First-principles data

When antipolar orthorhombic (Pbca) ZrO2 with Sc on 12.5% of the cation sites and compensating vacancies on 3.12% of the O sites (clamped to the polar phase's (001) plane at +2% biaxial strain, in its own lowest orientation, one quasi-random Zr28Sc4O62 cell) is calculated with r²SCAN+rVV10, the effective coordination number of Sc is 6.3, the mean bond length of Sc is 2.155 Å, the effective coordination number of Zr is 6.6, the mean bond length of Zr is 2.149 Å, the effective coordination number of O is 3.4 and the mean bond length of O is 2.149 Å.